Calculated properties

Crystal; Symmetry; Case; Theory; Frequency of the lowest Γ-point optical mode (negative values denote imaginary frequencies) [cm⁻¹]
cubic InPd₂Mn; Fm3̄m, cubic; +1.5% biaxial strain parallel to (001), zero out-of-plane strain; DFT (r2SCAN); 99.32
hexagonal vanadium disilicide; -; -; DFT (r2SCAN); 158.5